DFT results

crystal	case	method	remark	quadrupole coupling C_Q of ⁶⁷Zn [MHz]
amorphous InGaZnO4 of low density (4.75 g/cm³)	Zn atom (bonded to 4 O at 1.89 to 2.05 Å), defect-free, quenched sample 1	r²SCAN with semicore states	such values missed their lab check; a learned potential made the glass	24.4